First-principles data

| formula | space group | theory | magnetic moment [μB per atom] |
|---|---|---|---|
| Sc₄CoPd₂Zn | R3̄m | r2SCAN | 0.00 |
| CeGd₄N₅ | I4/m | r2SCAN | 2.86 |
| TlCr(SeO4)2 | P-3 | r2SCAN | 0.00 |
| La₄Mg₃Fe | P4/mmm | r2SCAN | 0.00 |
| Pb₂WF₈ | P1̄ | r2SCAN+U+rVV10 | 0.00 |
| full-Heusler Ru₂CrAl | Fm3̄m | r2SCAN | 0.00 |
| Ba₃SrAu | Cm | r2SCAN | 0.05 |
| CuPtO₂ | Pmmm | r2SCAN+U | 0.00 |
| Zr₄NbAu₃ | P4/mmm | r2SCAN | 0.00 |
| Sc₈Co₂In | Imm2 | r2SCAN | 0.00 |
| Hf₂Ti₄In₃ | C2/m | r2SCAN | 0.00 |
| Sr₃Fe₂ZrO₉ | P3̄m1 | r2SCAN+U | 0.53 |
| K₂PdBr₅ | I4mm | r2SCAN+rVV10 | 0.00 |
| La6Zn5Sn | Cmmm | r2SCAN | 0.00 |
| Y₆MgCu₂ | Immm | r2SCAN | 0.07 |
| Zr3TaMn8 | Cm | r2SCAN | 0.41 |